DFT results

We ran HSE06 hybrid DFT on Ba2Cr2OSe2F2 (I4/mmm) (remark: not the ground state) and found that its elastic constant C11 is 144.5 GPa, its elastic constant C12 is 47.01 GPa, its elastic constant C13 is 40.97 GPa, its elastic constant C33 is 76.76 GPa, its elastic constant C44 is -418.6 GPa and its largest spin moment on one atom is 3.362 μB.

When Ta2NbWSe6 (R3) is calculated with GGA-PBEsol (remark: doubtful: the cell is unstable against strain in DFT), the elastic constant C11 is 104.2 GPa, the elastic constant C12 is 135.9 GPa, the elastic constant C13 is 123.5 GPa, the elastic constant C33 is 192.5 GPa and the elastic constant C44 is 108.4 GPa.

When CdCuO2 (I-42d) is calculated with MACE-MPA-0 (machine-learned potential), the elastic constant C11 is 103.9 GPa, the elastic constant C12 is 109.8 GPa, the elastic constant C13 is 106.9 GPa, the elastic constant C33 is 133.6 GPa and the elastic constant C44 is 33.75 GPa.

When Pt2AgS3 (P-3m1) is calculated with MACE-MPA-0 (machine-learned potential), the elastic constant C11 is 118.7 GPa, the elastic constant C12 is 54.25 GPa, the elastic constant C13 is 36.97 GPa, the elastic constant C33 is 49.96 GPa, the elastic constant C44 is -0.08 GPa and the highest zone-centre vibration of the computed cell is 328.7 cm⁻¹.

When Ti3Rh (Pm-3n) is calculated with GGA-PBEsol (remark: doubtful: the cell is unstable against strain in DFT), the elastic constant C11 is 183.2 GPa, the elastic constant C12 is 151.8 GPa and the elastic constant C44 is -16.39 GPa.

When AuSbSn (F-43m) is calculated with PET-OMAD-S (machine-learned potential), the elastic constant C11 is 97.37 GPa, the elastic constant C12 is 71.26 GPa and the elastic constant C44 is 0.00 GPa.

When ZnAlB4 (P6/mmm) is calculated with MACE-MPA-0 (machine-learned potential) (remark: doubtful: the cell is unstable against strain in DFT), the elastic constant C11 is 400.2 GPa, the elastic constant C12 is 175.8 GPa, the elastic constant C13 is 114.8 GPa, the elastic constant C33 is 367.9 GPa and the elastic constant C44 is -45.28 GPa.

We ran HSE06 hybrid DFT on Sc2TaNbGe2 (P-4m2) (remark: doubtful: the cell is unstable against strain in DFT) and found that its elastic constant C11 is 114.6 GPa, its elastic constant C12 is 172.7 GPa, its elastic constant C13 is 76.66 GPa, its elastic constant C33 is 248.3 GPa and its elastic constant C44 is 69.32 GPa.

When AgAlTe2 (R-3m) is calculated with GGA-PBEsol, the elastic constant C11 is 62.94 GPa, the elastic constant C12 is 22.69 GPa, the elastic constant C13 is 26.08 GPa, the elastic constant C33 is 181.0 GPa and the elastic constant C44 is 0.70 GPa.

When MgScTa (I4mm) is calculated with PET-MAD-S 1.6 (machine-learned potential), the elastic constant C11 is 168.7 GPa, the elastic constant C12 is 5.78 GPa, the elastic constant C13 is 41.10 GPa, the elastic constant C33 is 120.4 GPa and the elastic constant C44 is 53.60 GPa.

When Ta8Si3C (P-3m1) is calculated with SevenNet-l3i5 (machine-learned potential), the elastic constant C11 is 202.5 GPa, the elastic constant C12 is 130.5 GPa, the elastic constant C13 is 190.3 GPa, the elastic constant C33 is 237.8 GPa, the elastic constant C44 is 70.14 GPa and the highest zone-centre vibration of the computed cell is 476.2 cm⁻¹.

We ran GGA-PBEsol on CsNbCl6 (R-3m) and found that its elastic constant C11 is 17.19 GPa, its elastic constant C12 is 6.98 GPa, its elastic constant C13 is 2.40 GPa, its elastic constant C33 is 20.45 GPa and its elastic constant C44 is -0.95 GPa.

When Na2BiH (I4mm) is calculated with GGA-PBEsol (remark: doubtful: the cell is unstable against strain in DFT), the elastic constant C11 is 33.52 GPa, the elastic constant C12 is 5.58 GPa, the elastic constant C13 is 8.19 GPa, the elastic constant C33 is 25.98 GPa and the elastic constant C44 is -10.78 GPa.

When KSnGaF6 (P312) is calculated with PET-MAD-S 1.6 (machine-learned potential), the elastic constant C11 is 77.04 GPa, the elastic constant C12 is 84.04 GPa, the elastic constant C13 is 42.69 GPa, the elastic constant C33 is 52.71 GPa and the elastic constant C44 is 22.79 GPa.

When V3Ni2 (I4/mmm) is calculated with MEAM (force field), the elastic constant C11 is 275.8 GPa, the elastic constant C12 is 118.7 GPa, the elastic constant C13 is 136.7 GPa, the elastic constant C33 is 353.8 GPa and the elastic constant C44 is 69.77 GPa.

We ran SevenNet-0 (machine-learned potential) on In6Al2O (Fm-3m) and found that its elastic constant C11 is 34.75 GPa, its elastic constant C12 is 30.53 GPa and its elastic constant C44 is -4.31 GPa.

We ran PET-MAD-S 1.6 (machine-learned potential) on ScNaSSe (R3m) (remark: doubtful: the cell is unstable against strain in DFT) and found that its elastic constant C11 is 88.65 GPa, its elastic constant C12 is 25.11 GPa, its elastic constant C13 is 20.62 GPa, its elastic constant C33 is 103.2 GPa and its elastic constant C44 is -11.23 GPa.

When CsCuC2 (P4/mmm) is calculated with DFT-LDA, the elastic constant C11 is 29.65 GPa, the elastic constant C12 is 18.61 GPa, the elastic constant C13 is 0.44 GPa, the elastic constant C33 is 321.8 GPa and the elastic constant C44 is 0.21 GPa.

When ordered Na0.5Li0.5Se (P-6m2) is calculated with SevenNet-l3i5 (machine-learned potential), the elastic constant C11 is 38.30 GPa, the elastic constant C12 is 16.67 GPa, the elastic constant C13 is 23.36 GPa, the elastic constant C33 is 72.95 GPa and the elastic constant C44 is -1.68 GPa.

We ran HSE06 hybrid DFT on YZrInAl (P4mm) (remark: doubtful: the cell is unstable against strain in DFT) and found that its elastic constant C11 is 57.22 GPa, its elastic constant C12 is 116.3 GPa, its elastic constant C13 is 62.28 GPa, its elastic constant C33 is 113.2 GPa and its elastic constant C44 is 53.08 GPa.

When Na3TaSSe3 (R3m) is calculated with PET-OMAD-S+D3(BJ) (machine-learned potential), the elastic constant C11 is 9.09 GPa, the elastic constant C12 is 5.45 GPa, the elastic constant C13 is 9.33 GPa, the elastic constant C33 is 14.75 GPa, the elastic constant C44 is 6.86 GPa and the highest zone-centre vibration of the computed cell is 420.1 cm⁻¹.

We ran GGA-PBEsol on RuCu2Ti (F-43m) (remark: doubtful: the cell is unstable against strain in DFT) and found that its elastic constant C11 is 181.4 GPa, its elastic constant C12 is 197.9 GPa and its elastic constant C44 is 84.56 GPa.

We ran MACE-MPA-0 (machine-learned potential) on PbZn3Te4 (P-43m) and found that its elastic constant C11 is 35.11 GPa, its elastic constant C12 is 25.90 GPa and its elastic constant C44 is -31.95 GPa.

When V2PdGa (P4/mmm) is calculated with MACE-MPA-0 (machine-learned potential), the elastic constant C11 is 167.9 GPa, the elastic constant C12 is 178.1 GPa, the elastic constant C13 is 131.1 GPa, the elastic constant C33 is 278.2 GPa and the elastic constant C44 is 91.09 GPa.

We ran GGA-PBEsol on LiBrF6 (R-3m) and found that its elastic constant C11 is 7.41 GPa, its elastic constant C12 is 2.94 GPa, its elastic constant C13 is 5.69 GPa, its elastic constant C33 is 55.07 GPa and its elastic constant C44 is 3.30 GPa.

When MoTaC2 (P3m1) is calculated with GGA-PBEsol (remark: doubtful: the cell is unstable against strain in DFT), the elastic constant C11 is 319.8 GPa, the elastic constant C12 is 359.9 GPa, the elastic constant C13 is 129.1 GPa, the elastic constant C33 is 382.7 GPa and the elastic constant C44 is 102.5 GPa.

We ran MACE-MPA-0 (machine-learned potential) on PtIrSi (P4/nmm) and found that its elastic constant C11 is 296.0 GPa, its elastic constant C12 is 175.1 GPa, its elastic constant C13 is 179.7 GPa, its elastic constant C33 is 342.1 GPa and its elastic constant C44 is -22.01 GPa.

We ran HSEsol on Ru7Pd (Im-3m) (remark: doubtful: the cell is unstable against strain in DFT) and found that its elastic constant C11 is 87.06 GPa, its elastic constant C12 is 452.0 GPa and its elastic constant C44 is 209.4 GPa.

When Hf2PdGa (Fm-3m) is calculated with PET-MAD-S 1.6 (machine-learned potential), the elastic constant C11 is 132.9 GPa, the elastic constant C12 is 157.7 GPa and the elastic constant C44 is 40.46 GPa.

When KSr4 (R-3m) is calculated with PET-OMAD-S (machine-learned potential), the elastic constant C11 is 19.76 GPa, the elastic constant C12 is 6.71 GPa, the elastic constant C13 is 3.14 GPa, the elastic constant C33 is 22.58 GPa and the elastic constant C44 is 3.37 GPa.

We ran rVV10 on CaAgSCl (R3m) (remark: doubtful: the cell is unstable against strain in DFT) and found that its elastic constant C11 is 60.38 GPa, its elastic constant C12 is 15.49 GPa, its elastic constant C13 is 8.25 GPa, its elastic constant C33 is 44.00 GPa and its elastic constant C44 is -14.91 GPa.

We ran DFT-LDA on Pb3ZnS2Se2 (R3m) (remark: doubtful: the cell is unstable against strain in DFT) and found that its elastic constant C11 is 71.00 GPa, its elastic constant C12 is 68.72 GPa, its elastic constant C13 is 39.71 GPa, its elastic constant C33 is 49.23 GPa and its elastic constant C44 is 11.34 GPa.